DFT results

According to r²SCAN+rVV10, a single Cu adatom on W(110) with Ta in a quarter of its top layer (remark: this method missed its lab check on metal adatoms; the added element's arrangement is assumed) has a ΔE_ads from the free atom (negative = exothermic) of -3.980 eV.
At the r²SCAN+rVV10 level, a single Co adatom on Mo(110) with Sn in a quarter of its top layer (remark: this method missed its lab check on metal adatoms; the added element's arrangement is assumed) shows a ΔE_ads from the free atom (negative = exothermic) of -3.764 eV.
According to r²SCAN+rVV10, a single Ir adatom on the Ni(111) surface (remark: this method missed its lab check on metal adatoms) has a ΔE_ads from the free atom (negative = exothermic) of -5.216 eV.
According to HSE06+D3(BJ)//r²SCAN+rVV10, a single Ti atom adsorbed on clean AlN(10-10) (remark: the same calculation in r2SCAN+rVV10 missed its lab check on metal adatoms; the adatom is metastable, as it's lower once it enters or rearranges the surface) has a ΔE_ads from the free atom (negative = exothermic) of -3.547 eV.
According to RPBE, a single Si adatom on the Ir(111) surface (remark: not checked against measurements) has a ΔE_ads from the free atom (negative = exothermic) of -5.303 eV.
At the RPBE level, Cu adatom (single) on Cu(111), top layer Cu_3Ni in composition (remark: the same calculation in r2SCAN+rVV10 missed its lab check on metal adatoms; the added element's arrangement is assumed) shows a ΔE_ads from the free atom (negative = exothermic) of -2.399 eV.
At the r²SCAN+rVV10 level, a single Co adatom on the Au(111) surface (remark: this method missed its lab check on metal adatoms) shows a ΔE_ads from the free atom (negative = exothermic) of -3.104 eV.
According to rev-vdW-DF2, a single Rh adatom on graphene (remark: the same calculation in r2SCAN+rVV10 missed its lab check on metal adatoms) has a ΔE_ads from the free atom (negative = exothermic) of -1.892 eV.
According to r²SCAN+rVV10, a single Co adatom on one layer of pseudomorphic Ag on Ru(0001) (remark: this method missed its lab check on metal adatoms; the added element's arrangement is assumed) has a ΔE_ads from the free atom (negative = exothermic) of -2.703 eV.
At the r²SCAN+rVV10 level, a single Ir atom adsorbed on Co(0001) at a biaxial strain of −3% (remark: this method missed its lab check on metal adatoms) shows a ΔE_ads from the free atom (negative = exothermic) of -5.694 eV.
At the RPBE level, a single Pd adatom on Ag(111) (remark: the same calculation in r2SCAN+rVV10 missed its lab check on metal adatoms) shows a ΔE_ads from the free atom (negative = exothermic) of -2.070 eV.
According to rev-vdW-DF2, a single S adatom on bare TiN(100) (remark: not checked against measurements; the program warned about an electronic state) has a ΔE_ads from the free atom (negative = exothermic) of -3.974 eV.